## alpha-Al2O3 in R-3c, Rh on Al's site, net spin 1 μB at charge +1 and 0 μB at charge 0
DFT (r2SCAN) results
ΔQ (+1/0): 0.79 amu^½ Å
ΔR_max between charge states +1 and 0: 0.06 angstrom

## Cl_O in amorphous In-Ga-Zn-O (In:Ga:Zn = 1:3:2), nearest neighbors of the original O atom: Ga (1.85 Å), In (2.06 Å), In (2.12 Å), Zn (2.47 Å), EF = EC, vs. ½Cl2 and ½O2
HISS results
remark: a learned potential made the glass; not checked against measurements; one site in one model
charged-state formation energy (q = +1): 3.15 eV